First-principles data

Compound, System, Method, Remark, Ns↑ − Ns↓ in the atom's PAW sphere [electrons], p component of the local spin magnetization in the PAW sphere [electrons]
amorphous InGaZnO4 of low density (5.24 g/cm³), "O atom (neighbours Zn at 1.93 Å (which has 4 O), In at 2.01 Å (3 O), In at 2.12 Å (5 O); 2.68 Å from the defect) at an O vacancy (charge +1; the missing O was bonded to 3 In and 1 Zn; nearest metals In at 1.6 Å, In at 2.0 Å, In at 2.8 Å, Zn at 2.8 Å and Zn at 3.3 Å)", HSE06 on r2SCAN geometries, a learned potential made the glass; this form is never the stable one in HSE06, 0.005, 0.089